| Formula | Space group | Method | Result |
|---|---|---|---|
| YSi4B18C | C2/m | r2SCAN | Vzz(Y) 5.92 ×10²¹ V/m²; ηQ(Y) 0.41; Vzz(C) 1.60 ×10²¹ V/m²; ηQ(C) 0.02 |
| Ca4N2S | Cmcm | r2SCAN | Vzz(N) -0.98 ×10²¹ V/m²; ηQ(N) 0.45; N quadrupolar coupling magnitude 0.484 MHz; max. NQR freq. (N) 0.417 MHz; Vzz(S) -2.96 ×10²¹ V/m²; ηQ(S) 0.62 |
| MgRhIrO6 | P-31c | r2SCAN | Vzz(Mg) 0.14 ×10²¹ V/m²; ηQ(Mg) 0.00; Mg quadrupolar coupling magnitude 0.674 MHz; max. NQR freq. (Mg) 0.202 MHz; Vzz(Rh) 5.06 ×10²¹ V/m²; ηQ(Rh) 0.00 |
| Li2V18O39 | C2/m | r2SCAN+U | Vzz(Li) 0.09 ×10²¹ V/m²; ηQ(Li) 0.99; Li quadrupolar coupling magnitude 0.090 MHz; max. NQR freq. (Li) 0.052 MHz |
| CaSbF5 | Pbcm | r2SCAN | Vzz(Ca) 1.45 ×10²¹ V/m²; ηQ(Ca) 0.47; Ca quadrupolar coupling magnitude 1.43 MHz; max. NQR freq. (Ca) 0.300 MHz; Vzz(Sb) -33.1 ×10²¹ V/m²; ηQ(Sb) 0.28 |
| Ba2In4Ga3Al | P-4m2 | r2SCAN | Vzz(Ba) 3.46 ×10²¹ V/m²; ηQ(Ba) 0.20; Ba quadrupolar coupling magnitude 19.8 MHz; max. NQR freq. (Ba) 9.95 MHz; Vzz(Al) -1.97 ×10²¹ V/m²; ηQ(Al) 0.00 |
| C20H10N4O2 | P-1 | r2SCAN+rVV10 | Vzz(O) -13.6 ×10²¹ V/m²; ηQ(O) 0.45; O quadrupolar coupling magnitude 8.41 MHz; max. NQR freq. (O) 2.43 MHz |
| MnSb2S4 | C2/m | r2SCAN+rVV10 | Vzz(Mn) -1.22 ×10²¹ V/m²; ηQ(Mn) 0.54; Mn quadrupolar coupling magnitude 9.77 MHz; max. NQR freq. (Mn) 2.79 MHz; Vzz(Sb) -20.7 ×10²¹ V/m²; ηQ(Sb) 0.15 |
| Ti5AlTe2 | I4/mcm | r2SCAN | Vzz(Al) 0.46 ×10²¹ V/m²; ηQ(Al) 0.00; Al quadrupolar coupling magnitude 1.63 MHz; max. NQR freq. (Al) 0.490 MHz; Vzz(Te) 12.1 ×10²¹ V/m²; ηQ(Te) 0.76 |
| La2RuAg | P4/mmm | r2SCAN | Vzz(La) -6.65 ×10²¹ V/m²; ηQ(La) 0.00; La quadrupolar coupling magnitude 33.1 MHz; max. NQR freq. (La) 7.10 MHz; Vzz(Ru) 0.80 ×10²¹ V/m²; ηQ(Ru) 0.00 |
| YbAuGaAl2 | I4mm | r2SCAN | Vzz(Ga) -1.50 ×10²¹ V/m²; ηQ(Ga) 0.00; Ga quadrupolar coupling magnitude 6.22 MHz; max. NQR freq. (Ga) 3.11 MHz; Vzz(Al) -1.00 ×10²¹ V/m²; ηQ(Al) 0.65 |
| Ba2Ir3PdSn4 | P-4m2 | r2SCAN | Vzz(Ba) -2.56 ×10²¹ V/m²; ηQ(Ba) 0.88; Ba quadrupolar coupling magnitude 14.6 MHz; max. NQR freq. (Ba) 8.19 MHz; Vzz(Pd) 10.1 ×10²¹ V/m²; ηQ(Pd) 0.00 |